crystal & system & functional & remark & energy of the penetration transition state with respect to the free gas [eV] & adsorption energy (in its physisorption well on the upper side, negative if bound) [eV] & barrier to pass through the sheet from its physisorption well on the upper side [eV] \\
\hline
one CO2 molecule on free-standing monolayer h-BN with a ten-atom hole (two fused rings) whose 8 rim atoms each carry one H & the relaxed defect's two sides differ, and one is called the upper & r2SCAN+rVV10 & r2SCAN+rVV10 missed its lab check on the few such cases measured & 0.024 & -0.228 & 0.252 \\